Calculated properties

Compound; Space group; System; Theory; Remark; Cell spin magnetic moment [Bohr magnetons]; Maximum spin magnetic moment on a single atom [Bohr magnetons]
Sn3GeO8; Immm; Bi_Sn (site 2 of 2), sublattice concentration 1/6; PBE+D3(BJ); doubtful; 0.219; 0.030
SnSi7C8; R3m; N_C (site 7 of 8), dopant: N, 4.17%; DFT (PBEsol); doubtful; 0.369; 0.034
LiAuS; Fddd; Bi_S, sublattice concentration 1/8; DFT (PBE); doubtful; 0.111; 0.034
CuPt-ordered Ga2PAs; -; Pb_Ga (next to 3 As and 1 P), sublattice concentration 1/14; DFT (PBE); doubtful; 0.144; 0.015
YScAl4N6; Cm; C_N (next to 2 Al), dopant: C, 8.33%; DFT (LDA); -; 1; 0.385
GaAl5N6; R3; neutral V_Al (site 3 of 3), 48-atom supercell; DFT (PBE); -; 3.001; 0.426
BeBr2; C2/c; Ag substituting for Be, 1 in 10; DFT (r2SCAN); -; 1; 0.267
tetragonal SiS2; I-42d; As substituting for S, 6.25% As; PBE+D3(BJ); -; 1; 0.306
Cu2WP2Cl2; -; neutral V_P in a sheet, 28-atom supercell; r2SCAN+rVV10; -; 1; 0.306
Cd5S3Se2; R3m; In_Cd (site 1 of 5), dopant: In, 6.67%; revPBE+D3(BJ); doubtful: the moment doesn't fit the electron count, so bands are partly filled on this k-mesh; 0.778; 0.222
GeSiC2; P-4m2; In_Ge, sublattice concentration 1/8; DFT (r2SCAN); doubtful; 0.357; 0.030
NaOH (sodium hydroxide); -; P_O in a sheet, dopant: P, 25%; DFT (PBE); -; 1; 0.085